Computed values

Calculations on a neutral vacancy on the silicon sublattice (V_Si) (site 1 of 4) in MoSi4C5 (P3m1, no. 156) (40-atom host supercell) with DFT-LDA (remark: doubtful: the average over energy may be far from the value at the Fermi level itself, and can even change the other way) yield a density of electronic states g(E) within roughly 0.4 eV on either side of the Fermi level of 0.212 states/eV per atom.
Calculations on a neutral vacancy on the gold sublattice (V_Au) (site 1 of 3) in BaTaAu4Al4 (P4mm, no. 99) (30-atom host supercell) with DFT (PBE) yield a density of electronic states g(E) within roughly 0.4 eV on either side of the Fermi level of 0.452 states/eV per atom.
Calculations on bcc Li with DFT (PBE) yield a density of electronic states g(E) within roughly 0.4 eV on either side of the Fermi level of 0.485 states/eV per atom.
With PBE+D3(BJ), we obtain for indium replacing tin (In_Sn) (site 1 of 6) in AuCuSn2 (P3m1, no. 156) (In doping level: 5.56%) a density of electronic states g(E) within roughly 0.4 eV on either side of the Fermi level of 0.327 states/eV per atom.
With DFT-LDA, we obtain for Al8C3Ge3 (Cm, no. 8) a density of electronic states g(E) within roughly 0.4 eV on either side of the Fermi level of 0.168 states/eV per atom.
With r2SCAN meta-GGA, we obtain for Th (Fm-3m, no. 225) a density of electronic states g(E) within roughly 0.4 eV on either side of the Fermi level of 1.228 states/eV per atom.
With r2SCAN meta-GGA, we obtain for SnGe (R-3m, no. 166) a density of electronic states g(E) within roughly 0.4 eV on either side of the Fermi level of 0.140 states/eV per atom.
Calculations on Ti substituting for Sc in ScBiFe2O6 (R3) (1 in 4) with DFT (PBE) (remark: not the ground state) yield a density of electronic states g(E) within roughly 0.4 eV on either side of the Fermi level of 0.299 states/eV per atom, a spin polarization near the Fermi level of -46.10 %, a total magnetization of the cell of 39 μB and a highest spin moment of any atom of 3.657 μB.
Calculations on a neutral vacancy on the nitrogen sublattice (V_N) (next to 4 In and 2 Y) in YIn3N4 (Pm-3m, no. 221) (32-atom host supercell) with r2SCAN meta-GGA yield a density of electronic states g(E) within roughly 0.4 eV on either side of the Fermi level of 0.146 states/eV per atom.
With DFT (PBE), we obtain for a neutral vacancy on the molybdenum sublattice (V_Mo) in MoNbN2 (P-6m2, no. 187) (36-atom host supercell) (remark: doubtful) a density of electronic states g(E) within roughly 0.4 eV on either side of the Fermi level of 0.329 states/eV per atom.
Calculations on gold replacing iridium (Au_Ir) in A15 Mo3Ir (sublattice concentration 1/8) with DFT (PBEsol) yield a density of electronic states g(E) within roughly 0.4 eV on either side of the Fermi level of 1.051 states/eV per atom.
Calculations on MnP-type IrSi with r2SCAN meta-GGA yield a density of electronic states g(E) within roughly 0.4 eV on either side of the Fermi level of 0.366 states/eV per atom.
Calculations on hexagonal ReB2 with DFT-LDA yield a density of electronic states g(E) within roughly 0.4 eV on either side of the Fermi level of 0.212 states/eV per atom.
Calculations on Ge7Sn3 (Imm2, no. 44) with PW91 yield a density of electronic states g(E) within roughly 0.4 eV on either side of the Fermi level of 0.068 states/eV per atom.
With DFT-LDA, we obtain for vanadium replacing chromium in CrWCN (Pmm2, no. 25) (V doping level: 25%) a density of electronic states g(E) within roughly 0.4 eV on either side of the Fermi level of 0.360 states/eV per atom.
Calculations on ZrScAg3Hg3 (Pm, no. 6) with DFT-LDA yield a density of electronic states g(E) within roughly 0.4 eV on either side of the Fermi level of 0.624 states/eV per atom.